Relaxed structures from a DFT study of interstitial Ag at the Cd core of the 30° Shockley partial in CdTe (F-43m)

They can include metastable forms and reference structures, such as a clean host or a free molecule. Learned potentials proposed many of the starting structures, and made any amorphous part.

The defect in the dipole's cell (AgCd288Te288, charge -1), relaxed in r2SCAN:
577
Lattice="24.8616 -22.7179 1.0841 23.4425 22.7179 -1.3517 0 0 18.5481" pbc="T T T"
Cd 33.179 11.869 -0.66
Cd 30.546 8.053 -0.557
Te 30.518 10.883 -0.557
Cd 17.088 11.76 -0.555
Te 27.882 7.095 -0.474
Cd 22.483 8.006 -0.466
Te 22.475 10.851 -0.492
Cd 25.152 11.807 -0.495
Te 17.126 14.619 -0.537
Te 25.172 14.647 -0.456
Cd 19.818 15.559 -0.457
Cd 27.851 15.617 -0.501
Te 19.887 18.405 -0.353
Te 27.897 18.45 -0.408
Cd 22.579 19.375 -0.345
Cd 17.438 0.379 -0.069
Te 20.349 -4.252 0.125
Te 36.62 -4.165 0.149
Cd 23.006 -3.308 0.05
Cd 31.104 -3.327 0.072
Cd 36.591 -7.037 0.302
Cd 15.04 -3.25 0.346
Te 17.762 -8.044 0.351
Cd 12.417 -7.08 0.622
Cd 39.332 -3.368 0.629
Te 9.736 -8.034 0.74
Te 12.396 -4.283 0.695
Cd 7.136 -3.28 0.858
Te 47.655 -0.502 0.904
Te 39.64 -0.51 1.028
Te 7.24 -0.446 0.972
Cd 45.023 0.478 1.009
Cd 4.607 0.509 1.102
Te 4.874 3.343 1.339
Cd 7.595 4.264 1.342
Cd 39.956 4.381 1.362
Te 7.656 7.118 1.441
Te 39.925 7.186 1.428
Cd 37.245 0.757 1.508
Cd 10.373 7.993 1.547
Te 13.115 3.181 1.613
Te 37.252 3.512 1.613
Cd 34.552 8.105 1.605
Te 34.534 10.921 1.641
Cd 13.067 11.81 1.625
Te 15.758 7.043 1.722
Cd 15.771 4.174 1.774
Cd 31.938 4.296 1.816
Te 31.899 7.119 1.763
Cd 18.438 7.98 1.811
Cd 26.521 8.037 1.84
Te 18.441 10.837 1.772
Te 26.501 10.872 1.823
Cd 21.124 11.778 1.827
Cd 29.174 11.836 1.763
Te 29.181 14.666 1.81
Te 21.253 3.307 1.916
Te 29.303 3.305 1.93
Cd 23.918 4.247 1.939
Te 23.852 7.086 1.859
Te 21.156 14.625 1.861
Cd 23.84 15.585 1.87
Cd 26.584 19.404 1.923
Cd 13.591 0.307 1.987
Te 23.9 18.425 1.968
Te 34.855 -0.494 2.075
Cd 21.485 0.478 2.147
Cd 29.51 0.478 2.109
Te 18.854 -0.487 2.246
Te 26.859 -0.483 2.152
Te 24.378 -4.251 2.371
Te 32.5 -4.246 2.411
Cd 18.998 -3.311 2.448
Cd 27.047 -3.315 2.353
Cd 35.197 -3.342 2.447
Cd 24.411 -18.435 2.469
Te 24.479 -15.597 2.545
Cd 27.164 -14.648 2.509
Te 27.181 -11.804 2.526
Cd 29.867 -10.871 2.535
Te 21.781 -8.025 2.544
Te 29.854 -8.022 2.483
Cd 24.452 -7.084 2.479
Cd 32.54 -7.103 2.535
Te 21.731 -19.406 2.555
Cd 19.171 -14.62 2.64
Te 35.245 -11.854 2.61
Cd 21.82 -10.854 2.576
Te 37.943 -8.033 2.626
Te 16.364 -4.292 2.63
Te 19.145 -11.799 2.678
Cd 16.416 -7.103 2.677
Cd 13.772 -10.864 2.855
Te 13.751 -8.051 2.921
Cd 40.644 -7.143 2.859
Te 40.7 -4.283 2.952
Cd 43.415 -3.356 3.047
Cd 11.123 -3.28 3.042
Cd 8.413 -7.078 3.068
Te 8.44 -4.258 3.157
Te 11.188 -0.475 3.332
Te 43.609 -0.51 3.277
Cd 8.582 0.541 3.27
Te 3.297 -0.473 3.422
Cd 40.987 0.512 3.358
Cd 0.656 0.49 3.501
Te 41.184 3.325 3.67
Te 8.95 3.352 3.667
Cd 38.586 8.11 3.763
Cd 11.719 4.184 3.862
Cd 35.859 4.402 3.947
Te 11.701 7.054 3.889
Te 35.899 7.203 3.931
Cd 14.396 7.967 4.036
Te 14.404 10.843 3.958
Cd 33.189 11.858 3.971
Te 17.205 3.284 4.136
Te 19.813 7.073 4.142
Cd 30.54 8.07 4.078
Te 22.479 10.852 4.148
Te 30.518 10.895 4.078
Cd 17.089 11.778 4.085
Cd 25.156 11.806 4.147
Te 17.12 14.637 4.1
Cd 27.854 15.614 4.138
Te 33.272 3.333 4.15
Cd 19.874 4.225 4.229
Cd 27.94 4.267 4.234
Te 27.88 7.099 4.158
Cd 22.49 8.009 4.179
Te 25.176 14.645 4.184
Cd 19.814 15.567 4.178
Te 27.902 18.447 4.229
Te 25.286 3.308 4.268
Te 19.879 18.415 4.281
Cd 22.574 19.38 4.29
Te 30.853 -0.495 4.442
Cd 25.481 0.478 4.44
Cd 33.473 0.521 4.366
Te 14.9 -0.507 4.498
Te 22.839 -0.482 4.473
Cd 17.518 0.473 4.572
Te 28.419 -4.253 4.683
Cd 23.012 -3.31 4.683
Cd 31.1 -3.328 4.712
Te 25.722 -19.392 4.785
Cd 28.416 -18.433 4.75
Te 28.495 -15.589 4.826
Cd 31.194 -14.661 4.85
Cd 25.831 -10.867 4.843
Te 25.805 -8.028 4.801
Cd 28.483 -7.095 4.794
Te 20.359 -4.262 4.765
Te 36.624 -4.191 4.812
Cd 20.427 -18.435 4.879
Cd 23.147 -14.647 4.867
Te 23.152 -11.811 4.892
Te 31.216 -11.808 4.856
Cd 33.915 -10.9 4.929
Te 33.918 -8.032 4.86
Cd 20.426 -7.087 4.866
Cd 36.602 -7.069 4.932
Cd 15.024 -3.286 4.948
Te 20.468 -15.604 4.954
Cd 17.797 -10.865 5.006
Te 17.765 -8.047 4.992
Te 15.118 -11.793 5.168
Cd 12.42 -7.093 5.258
Cd 39.334 -3.364 5.273
Te 9.739 -8.041 5.375
Te 12.393 -4.286 5.355
Cd 7.142 -3.284 5.488
Te 47.595 -0.493 5.524
Te 7.266 -0.45 5.599
Cd 44.944 0.473 5.606
Te 39.606 -0.506 5.659
Cd 4.634 0.51 5.743
Cd 12.495 0.303 5.831
Te 4.891 3.343 5.978
Cd 7.616 4.257 6.001
Cd 39.948 4.362 6.013
Te 7.664 7.113 6.087
Te 39.92 7.17 6.071
Cd 37.221 0.754 6.237
Te 13.031 3.173 6.181
Cd 10.384 7.971 6.229
Te 37.239 3.509 6.264
Cd 34.546 8.109 6.272
Te 34.533 10.925 6.284
Cd 13.063 11.812 6.263
Cd 15.741 4.08 6.431
Te 15.736 6.979 6.361
Te 31.888 7.134 6.396
Cd 18.406 7.957 6.45
Te 18.433 10.82 6.405
Cd 29.176 11.829 6.408
Te 29.179 14.659 6.45
Cd 31.914 4.315 6.456
Te 23.86 7.082 6.499
Cd 26.53 8.031 6.483
Te 26.503 10.867 6.463
Cd 21.115 11.77 6.463
Te 21.154 14.62 6.492
Cd 23.836 15.584 6.505
Te 21.266 3.303 6.562
Te 29.284 3.308 6.557
Cd 23.931 4.243 6.588
Te 23.9 18.425 6.598
Cd 26.586 19.403 6.557
Te 34.822 -0.511 6.695
Cd 29.437 0.479 6.709
Te 26.804 -0.494 6.772
Cd 21.508 0.472 6.789
Te 18.873 -0.48 6.881
Te 24.366 -4.258 7.01
Cd 27.035 -3.323 6.988
Cd 24.394 -18.44 7.106
Cd 27.155 -14.652 7.144
Te 29.847 -8.027 7.118
Cd 24.444 -7.091 7.117
Te 32.488 -4.25 7.052
Cd 35.187 -3.359 7.104
Cd 18.985 -3.308 7.069
Te 21.713 -19.415 7.192
Te 24.469 -15.602 7.18
Te 27.175 -11.808 7.162
Cd 21.814 -10.86 7.215
Cd 29.861 -10.876 7.169
Te 21.774 -8.031 7.186
Cd 32.533 -7.107 7.161
Cd 19.163 -14.626 7.284
Te 35.248 -11.87 7.258
Te 19.14 -11.806 7.319
Te 37.943 -8.035 7.272
Cd 16.417 -7.087 7.309
Te 16.352 -4.281 7.262
Cd 13.771 -10.859 7.502
Cd 40.639 -7.129 7.5
Te 13.754 -8.047 7.563
Te 40.684 -4.27 7.605
Cd 8.41 -7.081 7.702
Cd 43.4 -3.354 7.683
Cd 11.085 -3.22 7.672
Te 8.427 -4.264 7.796
Te 43.595 -0.511 7.906
Cd 8.653 0.434 7.916
Te 3.287 -0.472 8.042
Cd 40.965 0.495 8.035
Cd 0.64 0.487 8.106
Te 11.24 -0.488 8.161
Te 8.934 3.289 8.318
Te 41.168 3.318 8.321
Cd 38.576 8.092 8.412
Cd 11.705 4.043 8.523
Te 11.709 6.961 8.543
Cd 35.863 4.352 8.632
Te 35.895 7.169 8.577
Te 14.404 10.825 8.586
Cd 33.179 11.867 8.607
Cd 14.38 7.949 8.659
Cd 30.545 8.052 8.736
Te 30.518 10.881 8.721
Cd 17.088 11.77 8.716
Te 17.126 14.63 8.727
Te 17.194 3.234 8.781
Te 33.241 3.354 8.774
Te 19.81 7.061 8.771
Te 27.882 7.088 8.803
Cd 22.486 8.004 8.812
Te 22.477 10.849 8.783
Cd 25.154 11.805 8.783
Te 25.173 14.645 8.819
Cd 19.819 15.566 8.809
Cd 27.852 15.615 8.775
Cd 33.329 0.544 8.891
Te 25.3 3.301 8.915
Cd 19.847 4.209 8.857
Cd 27.959 4.255 8.89
Te 19.88 18.412 8.908
Te 27.898 18.448 8.867
Cd 22.572 19.38 8.921
Te 14.862 -0.558 8.965
Te 30.741 -0.515 9.039
Te 22.85 -0.481 9.125
Cd 25.5 0.471 9.106
Cd 17.444 0.378 9.21
Te 28.396 -4.269 9.318
Cd 23.004 -3.312 9.322
Cd 31.072 -3.334 9.346
Te 25.718 -19.396 9.413
Cd 28.412 -18.437 9.379
Te 25.796 -8.037 9.438
Cd 28.474 -7.108 9.431
Te 20.346 -4.255 9.398
Cd 20.402 -18.442 9.518
Te 28.489 -15.592 9.459
Cd 23.142 -14.654 9.506
Cd 31.184 -14.658 9.481
Te 23.148 -11.818 9.529
Te 31.213 -11.805 9.491
Cd 25.826 -10.876 9.481
Te 33.915 -8.025 9.489
Cd 20.419 -7.081 9.506
Te 36.642 -4.173 9.454
Te 20.464 -15.61 9.593
Cd 17.792 -10.866 9.646
Cd 33.911 -10.89 9.557
Te 17.759 -8.047 9.627
Cd 36.589 -7.042 9.558
Cd 15.042 -3.25 9.622
Te 15.116 -11.807 9.807
Cd 12.417 -7.081 9.897
Cd 39.358 -3.241 9.92
Te 9.737 -8.036 10.011
Te 12.398 -4.284 9.971
Cd 7.137 -3.281 10.131
Te 47.614 -0.495 10.149
Te 7.24 -0.447 10.246
Cd 44.967 0.471 10.215
Te 39.48 -0.42 10.279
Cd 4.607 0.508 10.374
Te 4.877 3.342 10.614
Cd 7.597 4.264 10.617
Cd 39.875 4.313 10.672
Te 7.657 7.119 10.716
Te 39.912 7.135 10.71
Cd 10.373 7.994 10.822
Te 13.116 3.182 10.889
Te 37.206 3.405 10.922
Cd 34.534 8.123 10.889
Te 34.528 10.937 10.915
Cd 13.074 11.794 10.893
Cd 15.773 4.174 11.049
Te 15.759 7.043 10.997
Te 31.898 7.099 11.045
Te 18.443 10.838 11.039
Cd 29.175 11.833 11.043
Te 23.856 7.082 11.136
Cd 18.439 7.98 11.082
Cd 26.527 8.03 11.121
Te 26.503 10.867 11.099
Cd 21.125 11.783 11.099
Te 21.155 14.63 11.129
Te 29.18 14.663 11.086
Cd 23.838 15.59 11.141
Te 34.607 -0.479 11.201
Te 21.259 3.304 11.193
Te 29.309 3.298 11.213
Cd 23.926 4.242 11.221
Cd 31.959 4.266 11.156
Te 23.894 18.431 11.235
Cd 26.579 19.407 11.193
Cd 13.592 0.307 11.262
Te 26.848 -0.488 11.433
Cd 21.498 0.475 11.43
Cd 29.502 0.469 11.401
Te 18.863 -0.486 11.524
Te 24.367 -4.259 11.646
Cd 27.034 -3.319 11.628
Cd 35.069 -3.274 11.62
Cd 24.395 -18.443 11.737
Te 32.433 -4.28 11.69
Cd 19.001 -3.31 11.724
Cd 37.184 0.698 11.732
Te 21.717 -19.416 11.818
Te 24.47 -15.605 11.816
Cd 27.155 -14.657 11.782
Te 27.171 -11.815 11.8
Cd 29.857 -10.887 11.807
Te 21.774 -8.036 11.819
Te 29.836 -8.041 11.757
Cd 24.444 -7.092 11.755
Cd 32.521 -7.128 11.791
Cd 19.146 -14.642 11.921
Te 35.247 -11.851 11.886
Cd 21.809 -10.866 11.851
Te 37.971 -8.044 11.869
Te 16.366 -4.291 11.906
Te 19.137 -11.818 11.954
Cd 16.417 -7.102 11.954
Cd 13.771 -10.863 12.136
Cd 40.666 -7.121 12.13
Te 13.751 -8.049 12.197
Te 40.703 -4.267 12.221
Cd 8.413 -7.079 12.339
Cd 11.122 -3.28 12.316
Cd 43.42 -3.347 12.318
Te 8.439 -4.259 12.431
Te 43.651 -0.513 12.525
Cd 8.581 0.54 12.545
Te 11.187 -0.474 12.605
Cd 40.98 0.385 12.599
Te 3.28 -0.47 12.685
Cd 0.633 0.488 12.746
Te 41.183 3.247 12.928
Te 8.949 3.351 12.942
Cd 38.586 8.105 13.035
Cd 11.717 4.185 13.136
Ag 37.082 -1.6 13.248
Cd 35.912 4.449 13.228
Te 11.7 7.055 13.163
Te 35.889 7.243 13.209
Te 14.405 10.843 13.234
Cd 33.183 11.865 13.248
Cd 14.396 7.966 13.311
Te 17.206 3.285 13.41
Te 33.334 3.28 13.435
Te 19.813 7.074 13.414
Te 27.886 7.09 13.437
Cd 30.55 8.056 13.362
Te 22.478 10.855 13.42
Te 30.519 10.885 13.355
Cd 17.093 11.77 13.354
Cd 25.155 11.809 13.419
Te 17.131 14.628 13.364
Cd 27.852 15.618 13.411
Cd 19.875 4.226 13.502
Cd 27.956 4.254 13.523
Cd 22.49 8.011 13.45
Te 25.173 14.648 13.455
Cd 19.822 15.571 13.452
Te 27.897 18.451 13.5
Te 25.297 3.304 13.55
Te 19.881 18.416 13.555
Cd 22.572 19.385 13.562
Te 30.833 -0.49 13.743
Cd 33.503 0.417 13.678
Cd 25.504 0.474 13.741
Te 14.9 -0.506 13.772
Te 22.856 -0.48 13.758
Cd 17.519 0.473 13.845
Te 25.716 -19.395 14.05
Cd 28.41 -18.435 14.021
Te 20.361 -4.262 14.042
Te 28.401 -4.261 13.959
Cd 23.015 -3.309 13.962
Cd 31.072 -3.312 14.002
Cd 20.39 -18.457 14.142
Te 28.494 -15.59 14.098
Cd 23.139 -14.656 14.14
Cd 31.194 -14.662 14.123
Te 31.216 -11.807 14.13
Cd 25.825 -10.873 14.118
Te 25.8 -8.034 14.076
Te 33.907 -8.022 14.133
Cd 20.428 -7.087 14.142
Cd 28.478 -7.1 14.07
Te 36.612 -4.191 14.075
Te 20.465 -15.621 14.224
Te 23.148 -11.819 14.166
Cd 33.914 -10.9 14.205
Cd 36.62 -7.212 14.181
Cd 15.024 -3.284 14.223
Cd 17.8 -10.866 14.28
Te 17.768 -8.048 14.267
Te 15.123 -11.795 14.442
Cd 12.419 -7.09 14.533
Te 12.393 -4.283 14.629
Cd 39.403 -3.277 14.554
Cd 37.333 0.78 14.594
Te 9.736 -8.035 14.65
Cd 7.138 -3.284 14.76
Te 47.611 -0.491 14.793
Te 7.255 -0.449 14.87
Cd 44.958 0.473 14.865
Cd 4.62 0.509 15.009
Te 39.864 -0.493 15.076
Cd 12.494 0.304 15.104
Te 4.886 3.343 15.249
Cd 39.931 4.331 15.232
Cd 7.611 4.258 15.274
Te 39.932 7.149 15.332
Te 7.662 7.114 15.362
Te 13.03 3.173 15.455
Te 37.264 3.437 15.498
Cd 10.383 7.974 15.503
Cd 34.534 8.127 15.544
Cd 13.065 11.809 15.542
Te 15.735 6.98 15.637
Te 34.53 10.94 15.562
Cd 15.739 4.081 15.704
Cd 31.966 4.269 15.708
Te 31.897 7.103 15.675
Cd 18.406 7.956 15.722
Te 18.433 10.819 15.678
Te 26.502 10.869 15.735
Cd 21.114 11.771 15.736
Cd 29.175 11.831 15.679
Te 29.177 14.661 15.722
Te 21.266 3.305 15.835
Te 29.313 3.306 15.845
Te 23.859 7.085 15.772
Cd 26.53 8.032 15.752
Te 21.153 14.621 15.769
Cd 23.835 15.587 15.778
Cd 26.583 19.406 15.831
Cd 23.93 4.245 15.858
Te 23.898 18.428 15.872
Te 35.002 -0.387 16.007
Cd 29.493 0.478 16.043
Te 26.846 -0.485 16.074
Cd 21.508 0.474 16.063
Te 18.874 -0.479 16.155
Te 24.373 -4.253 16.289
Te 32.505 -4.23 16.315
Cd 18.986 -3.307 16.344
Cd 27.041 -3.316 16.27
Cd 35.167 -3.207 16.35
Cd 24.392 -18.441 16.372
Cd 27.158 -14.648 16.416
Te 27.18 -11.804 16.435
Cd 29.865 -10.867 16.444
Te 29.86 -8.018 16.391
Cd 24.448 -7.087 16.393
Te 21.713 -19.413 16.453
Te 24.474 -15.602 16.451
Te 35.248 -11.865 16.533
Cd 21.817 -10.858 16.489
Te 21.779 -8.029 16.461
Cd 32.542 -7.08 16.45
Te 16.353 -4.279 16.536
Cd 19.165 -14.632 16.55
Te 19.145 -11.809 16.591
Te 37.951 -8.029 16.557
Cd 16.418 -7.086 16.582
Cd 13.772 -10.857 16.769
Te 13.755 -8.044 16.836
Cd 40.665 -7.148 16.768
Te 40.71 -4.298 16.87
Cd 11.082 -3.219 16.946
Cd 8.408 -7.08 16.979
Cd 43.415 -3.355 16.966
Te 8.424 -4.262 17.069
Te 43.73 -0.525 17.23
Cd 8.646 0.433 17.185
Te 3.286 -0.469 17.318
Te 11.233 -0.486 17.432
Cd 0.638 0.489 17.384
Cd 41.146 0.547 17.371
Te 8.931 3.289 17.59
Te 41.201 3.361 17.577
Cd 38.585 8.095 17.652
Cd 11.702 4.042 17.796
Cd 35.88 4.352 17.811
Te 11.708 6.961 17.816
Te 35.907 7.168 17.83
Cd 14.377 7.952 17.934
Te 14.4 10.829 17.867
Te 19.807 7.063 18.045
Te 17.191 3.235 18.053
Te 33.28 3.319 18.061
Cd 19.843 4.212 18.128
Te 14.856 -0.559 18.236
Cd 33.496 0.495 18.241
Te 25.299 3.306 18.186
Cd 27.956 4.262 18.151
Te 22.851 -0.477 18.399
Te 30.866 -0.496 18.361
Cd 25.499 0.476 18.379
Te 28.423 -4.253 18.595
Te 25.715 -19.393 18.685
Cd 28.41 -18.436 18.652
Te 28.49 -15.589 18.733
Te 25.811 -8.025 18.712
Cd 28.489 -7.094 18.704
Cd 20.439 -18.426 18.789
Cd 31.184 -14.654 18.756
Cd 23.159 -14.642 18.777
Te 23.159 -11.807 18.803
Te 31.215 -11.8 18.766
Cd 25.837 -10.864 18.755
Cd 33.911 -10.883 18.835
Te 33.917 -8.017 18.77
Cd 20.422 -7.078 18.779
Te 20.482 -15.595 18.864
Cd 17.795 -10.863 18.913
Te 15.12 -11.804 19.073
